Calculated properties

Formula  Symmetry  Case  Functional  ZPL position for electron capture by a center of charge +1 [eV]  Franck–Condon relaxation energy on electron trapping by the +1 charge state [eV]  Mean phonon energy ħω for electron capture at q = +1 [meV]  Classical nonradiative multiphonon (NMP) barrier for electron capture in charge state +1 [eV]  Emission peak energy for radiative electron capture in charge state +1 [eV]  Photoluminescence linewidth at 300 K for recombination of a conduction-band electron with the defect in charge state +1 [eV]
Zn3SeS2  Cc, no. 9  S_i defect  r2SCAN with HSE06 band edges  2.34  0.37  36  2.62  1.97  0.35